{"compound": "CsNa2Hg2F7", "space_group": "I4/mmm", "method": "r2SCAN meta-GGA", "formation energy [eV/atom]": -2.3}
{"compound": "Sr2La4Sn3O2", "space_group": "I4/mmm", "method": "r2SCAN meta-GGA", "sunlight absorbed by an opaque piece [%]": 59, "daylight through a 10 nm film [%]": 34, "width of hyperbolic range [eV]": 0.00, "mean interband ε2 from 800 to 2500 nm": 14}